compound  case  method  remark  formation energy of the O-deficient interface from the stoichiometric one, referenced to O2 at 0 K without correction [eV per O removed]
ferroelectric Pca2_1 Hf0.5Zr0.5O2(001) film sandwiched between Ti-terminated TiN(111) electrodes under short-circuit conditions  8 cation planes thick, ordered alloy, rock-salt TiN strained to fit the film, abrupt single-domain model, polarization counted from cubic fluorite, with 1 O removed for each outermost cation at its top interface, polarized toward the top interface  PBEsol on r2SCAN+rVV10 geometries  not checked against measurements; an energy is sensitive to spin; the reference film became distorted at an interface; includes any change in the interface's reconstruction  5.38
shorted metal-ferroelectric-metal structure of Pca2_1 Hf0.5Zr0.5O2(111) with Ru(0001) as top and bottom electrodes  6 cation planes thick, ordered alloy, hcp Ru strained to fit the film, abrupt single-domain model, polarization counted from cubic fluorite, with 1/4 O removed for each outermost cation at its top interface, polarized away from the top interface  RPBE on r2SCAN+rVV10 geometries  not checked against measurements; includes any change in the interface's reconstruction  3.16
shorted metal-ferroelectric-metal structure of Pca2_1 Hf0.5Zr0.5O2(001) with Mo(110) as top and bottom electrodes  8 cation planes thick, ordered alloy, bcc Mo strained to fit the film, abrupt single-domain model, polarization counted from cubic fluorite, with 1/6 O removed for each outermost cation at its top interface, polarized toward the top interface  PBEsol with a finer k-mesh on r2SCAN+rVV10 geometries  not checked against measurements; includes any change in the interface's reconstruction  4.01